DFT results

* vacant O site in amorphous InGaZnO4, number of atoms: 168, sample index: 6: HISS + transition-state theory with r2SCAN prefactors (remark: a learned potential made the glass; not checked against measurements) log10 of the defect diffusivity in cm²/s, charge +2, 100 °C -21.1, log10 of the defect diffusivity in cm²/s, charge +2, 200 °C -17.1, log10 of the defect diffusivity in cm²/s, charge +2, 300 °C -14.5
* H at an interstitial site in amorphous In-Sn oxide (In:Sn = 5:1 at. ratio), number of atoms: 155, sample index: 4: r2SCAN + transition-state theory (remark: a learned potential made the glass; the activation energy is too high, to judge by measurements on In-Ga-Zn oxides) log10 of the defect diffusivity in cm²/s, charge +1, 100 °C -21.2, log10 of the defect diffusivity in cm²/s, charge +1, 200 °C -17.0, log10 of the defect diffusivity in cm²/s, charge +1, 300 °C -14.3, log10 of the defect diffusivity in cm²/s, charge +1, 400 °C -12.4
* interstitial hydrogen in amorphous Ga2O3, number of atoms: 180, sample index: 8: HISS + transition-state theory with r2SCAN prefactors (remark: a learned potential made the glass; the activation energy is too high, to judge by measurements) log10 of the defect diffusivity in cm²/s, charge +1, 100 °C -17.5, log10 of the defect diffusivity in cm²/s, charge +1, 200 °C -14.4, log10 of the defect diffusivity in cm²/s, charge +1, 300 °C -12.4, log10 of the defect diffusivity in cm²/s, charge +1, 400 °C -11.0
* an O vacancy in amorphous In-Ga-Zn oxide (In:Ga:Zn = 3:1:1), 168-atom sample no. 7: HISS + transition-state theory with r2SCAN prefactors (remark: a learned potential made the glass; not checked against measurements; corrected for the glass's own relaxation) log10 of the defect diffusivity in cm²/s, charge +2, 100 °C -18.2, log10 of the defect diffusivity in cm²/s, charge +2, 200 °C -14.4, log10 of the defect diffusivity in cm²/s, charge +2, 300 °C -11.9, log10 of the defect diffusivity in cm²/s, charge +2, 400 °C -10.2
* interstitial H in a non-crystalline In-Ga-Zn mixed oxide (In:Ga:Zn = 2:3:1 by moles of metal), number of atoms: 174, sample index: 2: HISS + transition-state theory with r2SCAN prefactors (remark: a learned potential made the glass; the activation energy is too high, to judge by measurements) log10 of the defect diffusivity in cm²/s, charge +1, 100 °C -21.4, log10 of the defect diffusivity in cm²/s, charge +1, 200 °C -17.3
* H at an interstitial site in amorphous In-Zn oxide (In:Zn = 1:2 at. ratio), number of atoms: 156, sample index: 6: HSE06 + transition-state theory with r2SCAN prefactors (remark: a learned potential made the glass; the activation energy is too high, to judge by measurements) log10 of the defect diffusivity in cm²/s, charge +1, 100 °C -16.4, log10 of the defect diffusivity in cm²/s, charge +1, 200 °C -13.1, log10 of the defect diffusivity in cm²/s, charge +1, 300 °C -10.9, log10 of the defect diffusivity in cm²/s, charge +1, 400 °C -9.3
* an O vacancy in amorphous In-Ga oxide (In:Ga = 1:2), mean over samples: HSE06 + transition-state theory with r2SCAN prefactors (remark: a learned potential made the glass; not checked against measurements) log D (base 10, D in cm²/s) at 100 °C with EF pinned at the CBM and trapping in the 0 charge state -21.4
* interstitial H in amorphous In-W oxide (In:W = 5:1), mean over samples: r2SCAN + transition-state theory (remark: a learned potential made the glass; the activation energy is too high, to judge by measurements on In-Ga-Zn oxides) log D (base 10, D in cm²/s) at 100 °C with EF pinned at the CBM and trapping in the -1 charge state -18.5, log D (base 10, D in cm²/s) at 200 °C with EF pinned at the CBM and trapping in the -1 charge state -14.9, log D (base 10, D in cm²/s) at 300 °C with EF pinned at the CBM and trapping in the -1 charge state -12.5, log D (base 10, D in cm²/s) at 400 °C with EF pinned at the CBM and trapping in the -1 charge state -10.9
* interstitial H in a non-crystalline In-W-Zn mixed oxide (In:W:Zn = 3:1:2 by moles of metal), number of atoms: 155, sample index: 1: HSE06 (relaxed in HSE06) + transition-state theory with r2SCAN prefactors (remark: a learned potential made the glass; the activation energy is too high, to judge by measurements on In-Ga-Zn oxides) log D (base 10, D in cm²/s) at 100 °C with EF pinned at the CBM and trapping in the -1 charge state -15.7, log D (base 10, D in cm²/s) at 200 °C with EF pinned at the CBM and trapping in the -1 charge state -12.7, log D (base 10, D in cm²/s) at 300 °C with EF pinned at the CBM and trapping in the -1 charge state -10.9, log D (base 10, D in cm²/s) at 400 °C with EF pinned at the CBM and trapping in the -1 charge state -9.6